First-principles data

r²SCAN run on PtNi2 [C2/m, no. 12] finished: mean Bader basin volume (Ni) = 10.2 Å³, mean Bader basin volume (Pt) = 16.5 Å³
r2SCAN+rVV10 run on U3Na2Po6 [C2/m, no. 12] finished: field gradient Vzz (Na) = -0.05 ×10²¹ V/m², field gradient's asymmetry (Na) = 0.16, quadrupole coupling size (Na) = 0.130 MHz, highest NQR line (Na) = 0.065 MHz